Q: What does r2SCAN give for Sc3PdAu2In3 [P-62m]?
A: The per-axis rms displacement of Sc atoms from equilibrium at 0 K is 0.048 angstrom, the per-axis rms displacement of Pd atoms from equilibrium at 0 K is 0.039 angstrom, the per-axis rms displacement of Au atoms from equilibrium at 0 K is 0.035 angstrom and the per-axis rms displacement of In atoms from equilibrium at 0 K is 0.038 angstrom.

Task: estimate the r2SCAN result for As1 Cs2 Na1 O4 [P21/m, No. 11].
Answer: per-axis rms displacement of Cs atoms from equilibrium at 0 K 0.047 angstrom, per-axis rms displacement of Na atoms from equilibrium at 0 K 0.065 angstrom, per-axis rms displacement of As atoms from equilibrium at 0 K 0.040 angstrom and per-axis rms displacement of O atoms from equilibrium at 0 K 0.070 angstrom